* thermal ALD of Cu on Cu(111) from [Cu(iPr-amd)]2, then H2O, doses: 10 Pa for 2 s then 100 Pa for 10 s, with 5 s purges, iPr-amd: N,N'-diisopropylacetamidinate: a mean-field microkinetic model on rev-vdW-DF2 (worse than guessing on published processes) (remark: this model missed its lab check; the precursor already loosens a ligand as it lands; the model has no sink for the precursor's carbon, so any that stays limits growth; unlimited, CVD-like growth from an endless supply of gas, with solid C favoured) net Cu loading per cycle at T = 400 °C 21000 atoms/nm²